{"compound": "BaAgCoF₆", "space_group": "No. 216", "method": "r²SCAN+U", "electronic permittivity": 2.74, "lowest optical vibration at Γ [cm⁻¹]": -42, "highest vibration at Γ, with the longitudinal shift [cm⁻¹]": 627}